Simulation summary

When cubic TaCa6SO7 in F-43m is calculated with HSE06 hybrid DFT, the calculated band gap is 0.00 eV.

We ran HSE06 hybrid DFT on orthorhombic HgAg2SiS2Se2 in Fmm2 and found that its calculated band gap is 1.08 eV.

We ran GW (G0W0@r²SCAN) on monoclinic AlTlPAs in Cm and found that its calculated band gap is 0.86 eV.

We ran HSE06 hybrid DFT on monoclinic CuPtRh6 in C2/m (using the Rh6NiCu cell parameters) and found that its calculated band gap is 0.00 eV.

We ran HSE06 hybrid DFT on tetragonal Al4CoPt2 in P4/mmm and found that its calculated band gap is 0.00 eV.

We ran HSE12s on hexagonal Ti2PSb in P63/mmc (+2% [11-20] uniaxial strain, lateral dimensions fixed) and found that its calculated band gap is 0.00 eV.

When orthorhombic Cu3AsS4 in Pmc21 is calculated with HSE06 hybrid DFT, the calculated band gap is 0.00 eV. Experiment gives Cu3AsS4 (enargite, Pmn21) a band gap of 1.28 eV.

We ran HSE06 hybrid DFT on orthorhombic BiPd6Ca in Cmmm (P4/mmm-ordered) and found that its calculated band gap is 0.00 eV.

We ran B3PW91 on CsRbBrI in P4/mmm (-3% uniaxial strain along [100]) and found that its calculated band gap is 5.40 eV.

We ran TASK on CdPt5Pd2 in I4/mmm and found that its calculated band gap is 0.00 eV.

When cubic Pd5La in F-43m is calculated with DFT (PBEsol), the calculated band gap is 0.00 eV.

When hexagonal Pb3Si3N8 in P-6 (+1.6% (0001) biaxial strain, out-of-plane dimension fixed) is calculated with MS1, the calculated band gap is 0.22 eV.

We ran LAK on BaCaHgAs2 in Cmc21 and found that its calculated band gap is 0.73 eV.

We ran SCAN on tetragonal CuRu9Fe2 in P4/mmm (remark: doubtful) and found that its calculated band gap is 0.00 eV.

We ran DFT-LDA on trigonal V3Se2Te4 in P3m1 (ferromagnetic) and found that its calculated band gap is 0.00 eV.

We ran HSE06 hybrid DFT on cubic CuPdSc2 in Fm-3m and found that its calculated band gap is 0.00 eV.